## bare wurtzite ZnO(10-10), reaction ZrCl4 → ZrCl3* + Cl* (dissociative adsorption), 1.34 nm² cell
r2SCAN+rVV10 results
remark: charges from the smooth valence density
Bader charge of the reacting Zn atom at the transition state: 1.23 e
Bader charge of the reacting O atom at the transition state: -1.25 e
Bader charge of the reacting Zr atom at the transition state: 2.46 e
Bader charge of the reacting Cl atom at the transition state: -0.63 e